Computed values

With PBEsol, we obtain for a neutral vacant Ta site (Va_Ta) in TaNbIn (I4mm, #107) (supercell size: 27 atoms) a mean density of states in a window of roughly ±0.4 eV centred on EF of 0.847 states/eV per atom.
Calculations on Co incorporated on the Pt sublattice (Co_Pt) (next to 5 Pt, 8 Sc and 1 Zn) in Sc5Pt4Zn (P4/mmm, #123) (1-in-16 replacement) with PBEsol yield a mean density of states in a window of roughly ±0.4 eV centred on EF of 0.639 states/eV per atom, a spin polarization ratio near the Fermi energy of -0.45 %, a net magnetic moment of the simulation cell (spin only) of 0.295 μB and a highest spin moment of any atom of 0.387 μB.
With rVV10, we obtain for NbW3S2Se6 (Imm2, #44) a mean density of states in a window of roughly ±0.4 eV centred on EF of 0.378 states/eV per atom.
Calculations on a neutral vacant As site (Va_As) (site 2 of 2) in Ca8As5S (I-4, #82) (supercell size: 28 atoms) with SOGGA yield a mean density of states in a window of roughly ±0.4 eV centred on EF of 0.104 states/eV per atom.
Calculations on a neutral vacant Pt site (Va_Pt) in Fe5Co7Pt2 (C2/m, #12) (supercell size: 28 atoms) with PBEsol (remark: doubtful: it relaxed to a cell whose proportions differ from the given one's by over 8%) yield a mean density of states in a window of roughly ±0.4 eV centred on EF of 0.868 states/eV per atom, a spin polarization ratio near the Fermi energy of -49.86 %, a net magnetic moment of the simulation cell (spin only) of 51.49 μB and a highest spin moment of any atom of 2.845 μB.
Calculations on a neutral vacant Ni site (Va_Ni) in MoNiB2 (Pnma, #62) (supercell size: 32 atoms) with PBEsol yield a mean density of states in a window of roughly ±0.4 eV centred on EF of 0.301 states/eV per atom.
Calculations on a neutral vacant C site (Va_C) (next to 2 Al, 1 Ti and 3 V) in TiAlV2C4 (P-1, #2) (supercell size: 32 atoms) with PBEsol yield a mean density of states in a window of roughly ±0.4 eV centred on EF of 0.352 states/eV per atom.
Calculations on Cd incorporated on the Al sublattice (Cd_Al) in WAl12 (Im-3, #204) (1-in-24 replacement) with TM yield a mean density of states in a window of roughly ±0.4 eV centred on EF of 0.385 states/eV per atom.
With r2SCAN, we obtain for Zr6O3N (R3) a mean density of states in a window of roughly ±0.4 eV centred on EF of 0.377 states/eV per atom and an alloy formation enthalpy from the R-3c parent compounds Zr3O2 and Zr3N2 of -11.61 meV per atom.
With rVV10, we obtain for a neutral Pd-on-Se antisite (site 1 of 3) in PdNb2Se6 (C2/m) (45-atom cell) a mean density of states in a window of roughly ±0.4 eV centred on EF of 0.275 states/eV per atom.
Calculations on ThRh4B4 (P42/nmc, #137) with PBEsol yield a mean density of states in a window of roughly ±0.4 eV centred on EF of 0.414 states/eV per atom.
Calculations on P substituting for N (site 3 of 8) in Ta2WMo5N8 (P3m1) (12.5% P) with PBEsol yield a mean density of states in a window of roughly ±0.4 eV centred on EF of 0.405 states/eV per atom.